First-principles data

When zirconium impurity at the (202̄1)[12̄10] symmetric tilt boundary in hexagonal close-packed ruthenium (Ru substitutional site, 2.2 Å off the boundary plane, 1 solute/0.72 nm²) is calculated with r²SCAN (remark: this method missed its lab check), the E_seg vs. substitutional solute in bulk Ru (E_seg < 0: segregation favored) is -0.09 eV.